DFT results

* Be2NiZr (Cmcm, No. 63): r2SCAN density 5.64 g/cm³, energy above competing phases 81 meV/atom, cohesive energy 4.78 eV/atom, states at Fermi level 0.62 per eV per atom
* CrO2 (Cmcm, No. 63): r2SCAN+U density 4.17 g/cm³, energy above competing phases 119 meV/atom; vs measured: CrO2 (tetragonal, P42/mnm): density = 4.89 g/cm³ (298 K)
* AuGaNa4 (I4/mcm, No. 140): r2SCAN+rVV10 density 3.91 g/cm³, energy above competing phases 97 meV/atom, cohesive energy 1.98 eV/atom, states at Fermi level 0.36 per eV per atom
* CrH8Zr (I-4, No. 82): r2SCAN density 3.41 g/cm³, energy above competing phases 121 meV/atom, cohesive energy 2.86 eV/atom
* C14 Mn2Sc, NM calculation: r2SCAN density 6.29 g/cm³, cohesive energy 3.30 eV/atom, states at Fermi level 1.06 per eV per atom
* beta-BaO8P2Zr: r2SCAN density 3.82 g/cm³, energy above competing phases 7 meV/atom, cohesive energy 6.17 eV/atom
* EuF4Mg (Cmcm, No. 63): r2SCAN density 5.42 g/cm³, energy above competing phases 62 meV/atom, cohesive energy 5.14 eV/atom; vs measured: density = 5.21 g/cm³ (X-ray density, X-ray powder diffraction)
* CuGa2Hf2Y (Cmcm, No. 63): r2SCAN density 9.15 g/cm³, cohesive energy 4.85 eV/atom, states at Fermi level 0.66 per eV per atom
* Br4O3Ta2 (I4_132, No. 214): r2SCAN density 4.01 g/cm³, cohesive energy 5.28 eV/atom
* Hg2O4W (C2/c, No. 15): r2SCAN+rVV10 density 9.67 g/cm³, energy above competing phases -24 meV/atom, cohesive energy 4.55 eV/atom
* Cl6CrCs2Hg (I4/mmm, No. 139): r2SCAN+U+rVV10 density 4.28 g/cm³, energy above competing phases 57 meV/atom
* La2Hg2O2Te3 (I-4m2): r2SCAN density 7.41 g/cm³, energy above competing phases 47 meV/atom, cohesive energy 4.24 eV/atom
* BiCuGa2Te2 (I-4m2, No. 119): HSE06 density 6.34 g/cm³
* AsBSnTi6 (P-6, No. 174), NM calculation: r2SCAN density 5.77 g/cm³, cohesive energy 5.15 eV/atom, states at Fermi level 0.483 per eV per atom
* F2LiLuO (P2_1/c, No. 14): r2SCAN density 6.75 g/cm³, energy above competing phases 30 meV/atom, cohesive energy 5.83 eV/atom
* Rb3Y2H8 (I4/mmm): PBE density 3.22 g/cm³, energy above competing phases 88 meV/atom, cohesive energy 2.56 eV/atom, states at Fermi level 0.19 per eV per atom